Simulation summary

When NaTbS2 (R-3m) is calculated with PBEsol+SOC, the net magnetic moment μ is 1.48 μ_B/atom.
We ran optB88-vdW on ordered VSe1.5Te0.5 (R3m) and found that its net magnetic moment μ is 0.30 μ_B/atom.